Calculated properties

Crystal & Space group & System & Theory & Remark & Result \\
\hline
PbCdF₆ & No. 148 & - & r²SCAN & - & E_form -2.2 eV per atom \\
LiCu₁₂Al₁₆ & No. 217 & - & PBEsol & - & calculated band gap 0.0 eV \\
Ru₂VIn & No. 225 & temperature: 300 & r2SCAN+rVV10 & without scattering by electrons & κL along the highest-κ direction at 300 K (r2SCAN, BTE) 12.20 W m-1 K-1; κL (avg., isotopically pure, 300 K, r2SCAN-BTE) 12.64 W m-1 K-1; κph,a (300 K, r2SCAN BTE) 12.20 W m-1 K-1; lattice contribution to the thermal conductivity along b at 300 K (Boltzmann transport, r2SCAN meta-GGA) 12.20 W m-1 K-1; lattice thermal conductivity along the c axis at 300 K (BTE, r2SCAN) 12.20 W m-1 K-1 \\
MgGe4S2 & R-3m & - & HSE06+D3 & - & calculated minimum vertical gap between the valence and conduction bands 1.21 eV; crystallographic density Dx 4.26 g/cc; energy relative to competing phases 20 meV atom⁻¹ \\
RhGa5 & I4/mcm & spin-orbit: if heavy & r2SCAN with the coupling to phonons & - & Sommerfeld coefficient γ (r2SCAN, SOC-corrected where applicable) 10.49 mJ/(mol K²) \\
Cd₆InSb₄I₃ & No. 225 & - & r2SCAN+rVV10 & - & incompressibility 15 GPa \\
HgBS & No. 166 & - & G0W0@r2SCAN & - & hot-electron lifetime at 2 eV (G0W0) 13.6 fs; hot-electron inelastic mean free path at 2 eV calculated with G0W0 10.3 nm; hot-electron inelastic mean free path at 5 eV calculated with G0W0 2.7 nm; inelastic lifetime τ of 2 eV holes in the G0W0 approximation 7.8 fs; hole λ_inel (2 eV, G₀W₀) 8.8 nm \\
KSrLa3Te10 & I4mm & - & r2SCAN, for the best-conducting or the mean polarisation & above a zero of ε1 at 2.32 eV that is too damped to count & ħω_p of the lowest plasmon (most conductive polarisation or polarisation average) 14.86 eV \\